DFT results

[HSE06] Ti3Sn5S12(10-1) slab in No. 6, terminated by Sn over S, 2 S and Sn, from the bulk band edges: electron affinity = 3.70 eV
[r2SCAN] Sr3Al2P4(110) slab in No. 15, terminated by AlP over Sr, from the bulk band edges: electron affinity = 2.23 eV
[HSE06] rorisite (CaClF) in No. 129, (001) slab, terminated by Cl over Ca, from the bulk band edges: electron affinity = 1.73 eV
[r2SCAN] Zn2Si2AsP3 in C2, (100) surface, ending in half a plane of P over ZnSi, from the bulk band edges: electron affinity = 4.32 eV
[r2SCAN] CdGeAsP(001) slab in No. 24, terminated by a half-occupied layer of As over CdGe, from the bulk band edges: electron affinity = 4.54 eV
[r2SCAN] Dy2O2(SO4) in No. 15, (20-1) slab, terminated by 2 O over O, from the bulk band edges (remark: 4f levels left out): electron affinity = 1.07 eV
[HSE06] Sr4RhO6(02-21) slab in No. 167, terminated by O over Sr2O (out of Sr2O2) and O, from the bulk band edges: electron affinity = 2.38 eV
[HSE06] PKU-5 (Al4B6O15), (11-20) surface, ending in B over O, from the bulk band edges: electron affinity = 2.04 eV
[r²SCAN+rVV10] C3H4KN7O(10-1) slab in No. 4, terminated by K (out of KH) over O, H (out of KH) and HN2, from the bulk band edges: electron affinity = 1.03 eV
[r2SCAN] AgBiFe2O6(O2) in No. 1, (111) slab, terminated by O over O and FeO, from the bulk band edges: electron affinity = 5.52 eV
[HSE06] ordered Cd0.25Zn0.75O(110) slab in No. 31, terminated by CdO over ZnO, from the bulk band edges: electron affinity = 4.55 eV
[HSE06] beta-NaAlO2(110) slab, terminated by NaO over Na, from the bulk band edges: electron affinity = 0.94 eV
[r2SCAN] Li2CeP2(10-11) slab in No. 164, terminated by Li over P, from the bulk band edges: electron affinity = 3.54 eV
[HSE06] Rb2WO4 in C2/m, (001) surface, ending in 2 O over W, from the bulk band edges: electron affinity = 1.79 eV
[r2SCAN] Al2GeSe(101) slab in No. 122, terminated by a half-occupied layer of Al over Ge, from the bulk band edges: electron affinity = 3.65 eV
[r2SCAN] La3AlCrS7(10-1) slab in No. 4, terminated by 0.5 S (out of LaS) over a half-occupied layer of Cr, S, S, LaS0.5 (out of LaS) and LaS, from the bulk band edges: electron affinity = 3.83 eV
[r²SCAN+rVV10] GeSe2(100) slab in No. 72, terminated by Se over Ge, from the bulk band edges: electron affinity = 4.85 eV
[r²SCAN+rVV10] NbV3O10 in P-4m2, (102) surface, ending in O over O (out of VO3), half a plane of O, NbO2 (out of NbO3), V (out of VO) and O, from the bulk band edges: electron affinity = 6.93 eV
[HSE06] Ba4HfO6(11-20) slab in No. 167, terminated by 2 Ba over 2 O, from the bulk band edges: electron affinity = -0.35 eV
[r²SCAN+rVV10] MgHg2CdTe4(001) slab in No. 121, terminated by a half-occupied layer of Hg over 2 Te, from the bulk band edges: electron affinity = 4.61 eV
[r2SCAN] BiSc3S6(001) slab in No. 11, terminated by Sc over S, from the bulk band edges: electron affinity = 3.72 eV
[HSE06] Ni3Mo2O8(TeO3) in No. 12, (001) slab, terminated by 2 O over O, from the bulk band edges: electron affinity = 4.61 eV
[HSE06] NiV2Te2O10(010) slab in No. 2, terminated by Te over O, from the bulk band edges: electron affinity = 4.61 eV
[r2SCAN] rock-salt LaN(210) slab in No. 225, terminated by LaN over LaN, from the bulk band edges: electron affinity = 2.36 eV
[HSE06] Zn3Se2S in Cc, (13-3) surface, ending in Zn3Se2S over Zn3Se2S, from the bulk band edges: electron affinity = 3.74 eV
[r²SCAN+rVV10] C2H10Ga2Ge4N2O12(1-20) slab in No. 2, terminated by 2 O over 2 H, from the bulk band edges: electron affinity = 3.25 eV
[r²SCAN+U] BaV4O9(101) slab in No. 13, terminated by a half-occupied layer of BaO5 over 2 O, from the bulk band edges: electron affinity = 4.43 eV
[HSE06] Sr6Se5S(010) slab in No. 12, terminated by Sr2Se2 over Sr2SeS, from the bulk band edges: electron affinity = 2.16 eV
[HSE06] perovskite Mn2CrSbO6(101) slab, terminated by O over O, O and Mn2CrSb, from the bulk band edges: electron affinity = 3.16 eV
[r²SCAN+rVV10] Sb2Te2S in Pnma, (010) surface, ending in Sb2Te2S over Sb2Te2S, from the bulk band edges: electron affinity = 4.38 eV
[r²SCAN+U] RbMnF4·H2O(10-1) slab in No. 15, terminated by H over HO, from the bulk band edges: electron affinity = 4.33 eV
[HSE06] PbSe2(111) slab in No. 12, terminated by Se over Se and Pb, from the bulk band edges: electron affinity = 4.11 eV